{"formula": "Ru7Ir3", "sg": "P-6m2", "case": "Cu substituting for Ru (site 1 of 4), 14.3% Cu", "xc": "rev-vdW-DF2", "near-Fermi-level density of states (DOS, window half-width ≈ 0.4 eV) [states/eV per atom]": 0.909}
{"formula": "HfZrMoZn", "sg": "P4mm", "xc": "r²SCAN-L", "remark": "doubtful: it includes the strain energy of another functional's geometry", "formation energy [eV/atom]": -0.18}
{"formula": "MgGa2GeO6(110)", "sg": "C2/c", "case": "film 12.9 angstroms in thickness", "xc": "DFT (PBEsol)", "specific surface energy [J/m^2]": 1.01}
{"formula": "Li4SrAs2(11-20)", "sg": "R-3m", "case": "film 8.7 angstroms in thickness", "xc": "hybrid DFT (HSE06)", "electron affinity (EA) [eV]": 2.38}
{"formula": "cubic perovskite SrFeO3", "sg": "Pm-3m", "case": "K substituting for Sr, 1 in 8", "xc": "hybrid DFT (HSE06)", "near-Fermi-level density of states (DOS, window half-width ≈ 0.4 eV) [states/eV per atom]": 0.068, "DOS spin polarization near EF [%]": 88.84, "largest local spin magnetic moment μ_spin [Bohr magnetons]": 3.570}
{"formula": "Mg3ZnO4(100)", "sg": "P4/nmm", "case": "film 7.5 angstroms in thickness", "xc": "hybrid DFT (HSE06)", "calculated direct gap Eg,dir [eV]": 2.470}
{"formula": "YZrB4", "sg": "P6/mmm", "case": "Va_B⁰ center, 24 atoms per supercell, pure elements as reference", "xc": "DFT (LDA)", "remark": "doubtful: it includes the strain energy of another functional's geometry", "energy of formation [eV]": 3.48}
{"formula": "Ti5Si", "sg": "Cmmm", "xc": "hybrid DFT (HSE06)", "remark": "doubtful: it includes the strain energy of another functional's geometry", "formation energy [eV/atom]": -0.28}
{"formula": "SrTe2", "sg": "I4/mcm", "case": "Li_i⁰ center, 48-atom supercell", "xc": "DFT (r2SCAN)", "maximum atomic displacement in the host lattice [Å]": 0.121}
{"formula": "CsLaTe2(11-20)", "sg": "R3m", "case": "film 9.3 angstroms in thickness", "xc": "SG4", "electron affinity (EA) [eV]": 2.38}
{"formula": "Mg2Ni3B", "sg": "R-3m", "case": "B_Ni⁰ center, 24 atoms per supercell, pure elements as reference", "xc": "r²SCAN-L", "remark": "doubtful: it includes the strain energy of another functional's geometry", "energy of formation [eV]": 0.96}
{"formula": "Pt2ZnGe2(0001)", "sg": "P-3m1", "case": "film 10.3 angstroms in thickness", "xc": "DFT (r2SCAN)", "specific surface energy [J/m^2]": 0.53}
{"formula": "NbPdGa", "sg": "I4mm", "xc": "PET-MAD-S 1.6 (machine-learned potential)", "incompressibility [GPa]": 170}
{"formula": "V2Al3", "sg": "P4132", "case": "(001) surface, 11.6 Å film", "xc": "HSEsol", "WF [eV]": 4.27}
{"formula": "RhPoBr", "sg": "C2/m", "xc": "optB88-vdW", "remark": "without LO-TO splitting", "highest phonon wavenumber at q = 0 (without LO–TO splitting) [1/cm]": 199}
{"formula": "Nb4InC2P", "sg": "P-6m2", "xc": "SevenNet-0 (machine-learned potential)", "single-crystal elastic constant C44 [GPa]": 50.76, "isotropic Poisson ratio (VRH)": 0.363, "polycrystalline P-wave velocity [km/s]": 5.686, "aggregate shear-wave velocity VS [km/s]": 2.639, "θD from elastic constants [K]": 359.0}